{"compound": "francium bismuth fluoride FrBiF₆", "space_group": "R3̄, no. 148", "method": "GGA-PBEsol", "remark": "without LO-TO splitting", "maximum zone-center phonon frequency (no LO-TO splitting) [cm-1]": 531}
{"compound": "K2AsF5", "space_group": "I4mm", "method": "LDA", "remark": "without LO-TO splitting", "maximum zone-center phonon frequency (no LO-TO splitting) [cm-1]": 618}
{"compound": "KLaTi2O6", "space_group": "C2/m", "method": "TM", "average volume per atom [A^3/atom]": 17}
{"compound": "nickel trifluoride", "space_group": "Pm3̄m, no. 221", "method": "GGA-PBEsol", "electronic density of states near the Fermi level (within about 0.2 eV) [states/eV per atom]": 1.086, "mean carrier speed at the Fermi energy [10⁵ m/s]": 2.043, "spin polarisation near the Fermi level [%]": -68.40, "maximum spin magnetic moment on a single atom [μB]": 0.410}
{"compound": "Cu₂CdGeSTe₃", "space_group": "Cm, no. 8", "method": "AM05", "remark": "doubtful: it includes the strain energy of another functional's geometry", "ΔHf [eV atom⁻¹]": -0.2}
{"compound": "CsVOBrCl₃", "space_group": "P1, no. 1", "system": "-1% (100) biaxial strain", "method": "HSE", "calculated E_gap [eV]": 2.2}
{"compound": "Ag-Cu compound Ag₃Cu", "space_group": "P4/mmm, no. 123", "method": "r2SCAN+rVV10", "electronic density of states near the Fermi level (within about 0.2 eV) [states/eV per atom]": 0.269}
{"compound": "Li₂SnGeS₄", "space_group": "I4̄2m, no. 121", "method": "GGA-PBEsol", "remark": "without LO-TO splitting", "maximum zone-center phonon frequency (no LO-TO splitting) [cm-1]": 406}
{"compound": "lithium silver oxide Li₇AgO₄", "space_group": "P4̄3m, no. 215", "method": "r²SCAN", "effective mass of electrons [m_e]": 0.57}
{"compound": "Sc-Ag-Ga compound Sc₃AgGa₂", "space_group": "P4/mmm, no. 123", "method": "optB88-vdW", "electronic density of states near the Fermi level (within about 0.2 eV) [states/eV per atom]": 0.805}
{"compound": "KTlGeCl₆", "space_group": "F4̄3m, no. 216", "method": "r2SCAN+rVV10", "average volume per atom [A^3/atom]": 25}
{"compound": "cadmium mercury zinc selenide CdHg₃ZnSe₅", "space_group": "Imm2, no. 44", "method": "SOGGA11", "calculated minimum direct energy gap [eV]": 0.581}
{"compound": "Sn₂Ge₉C", "space_group": "P3m1, no. 156", "method": "r²SCAN", "average volume per atom [A^3/atom]": 23}
{"compound": "In₂B₂NSb₃", "space_group": "P3m1, no. 156", "method": "HSEsol", "electronic density of states near the Fermi level (within about 0.2 eV) [states/eV per atom]": 0.123}
{"compound": "Be2Zn5S4Se3", "space_group": "R3m", "method": "GGA-PBEsol", "directionally averaged hole effective mass (harmonic mean) [m_e]": 0.399, "Voigt–Reuss–Hill shear modulus [GPa]": 35.37, "E_VRH [GPa]": 91.81, "C11 [GPa]": 122.5, "C12 [GPa]": 53.45}
{"compound": "Ta2TiCN2", "space_group": "Ama2", "method": "HSE", "calculated E_gap [eV]": 0.0}
{"compound": "CaHfIrAl", "space_group": "F-43m", "method": "r²SCAN", "median optical transition energy [eV]": 2.869}
{"compound": "Ag₂SnS₂Te", "space_group": "Cmc2₁, no. 36", "method": "HSE", "average volume per atom [A^3/atom]": 28}
{"compound": "magnesium cadmium sulfide MgCd₃S₄", "space_group": "P3m1, no. 156", "method": "EV93", "calculated E_gap [eV]": 2.2}
{"compound": "NaCaBN₂", "space_group": "I4̄m2, no. 119", "method": "PET-OMAD-S (machine-learned potential)", "ΔHf [eV atom⁻¹]": -0.9}
{"compound": "titanium molybdenum ruthenium nitride TiMo₂RuN₂", "space_group": "Imm2, no. 44", "method": "r²SCAN", "electronic density of states near the Fermi level (within about 0.2 eV) [states/eV per atom]": 0.463, "unscreened plasma energy averaged over polarisation directions [eV]": 2.861, "direction-averaged resistivity scaling figure of merit (ρ0λ) [10⁻¹⁶ Ω m²]": 18.52}
{"compound": "sodium scandium ruthenium hydride NaScRuH₆", "space_group": "F4̄3m, no. 216", "method": "TM", "average volume per atom [A^3/atom]": 8}
{"compound": "Ba₂InAsO₆", "space_group": "Fm3̄m, no. 225", "method": "GGA-PBEsol", "longitudinal acoustic velocity (polycrystalline average) [km/s]": 6.140, "transverse acoustic velocity vT in polycrystalline form [km/s]": 3.571, "Debye temperature derived from elastic moduli [K]": 501.0}
{"compound": "lithium thorium bromide Li₂ThBr₆", "space_group": "P3̄1m, no. 162", "method": "optB88-vdW", "average volume per atom [A^3/atom]": 29}
{"compound": "Pt-Cu-Ni compound Pt₂Cu₅Ni", "space_group": "I4/mmm, no. 139", "system": "-1% (100) biaxial strain", "method": "r²SCAN", "average volume per atom [A^3/atom]": 12}
{"compound": "RbLiTeCl₆", "space_group": "P312, no. 149", "method": "GGA-PBEsol", "static dielectric constant ε0": 8}
{"compound": "CrIr3", "space_group": "Pm-3m", "system": "-0.75% biaxial strain in the (110) plane", "method": "PET-OMat-S (machine-learned potential)", "remark": "without LO-TO splitting", "maximum zone-center phonon frequency (no LO-TO splitting) [cm-1]": 185}
{"compound": "Sr4Se2BrCl3", "space_group": "Cm", "method": "r²SCAN", "lowest zone-center optical phonon frequency (negative if imaginary) [cm-1]": 60.92, "orientationally averaged electronic relative permittivity εr,∞": 3.388, "n∞ (orientational average)": 1.841}
{"compound": "GaBAsSb", "space_group": "P3m1, no. 156", "method": "GGA-PBEsol", "remark": "doubtful", "electronic density of states near the Fermi level (within about 0.4 eV) [states/eV per atom]": 0.162}
{"compound": "Pd-Cd compound Pd₃Cd", "space_group": "Pmm2, no. 25", "method": "HSEsol+SOC", "calculated E_gap [eV]": 0.0}
{"compound": "magnesium cadmium mercury selenide Mg₃Cd₂HgSe₆", "space_group": "P3m1, no. 156", "system": "with the lattice vectors of Mg₃Cd₂HgS₆", "method": "HSE", "calculated minimum direct energy gap [eV]": 1.831}
{"compound": "W₂STe₂Se", "space_group": "Cm, no. 8", "method": "rVV10", "remark": "doubtful: it relaxed to a cell whose proportions differ from the given one's by over 8%", "effective mass of electrons [m_e]": 0.55}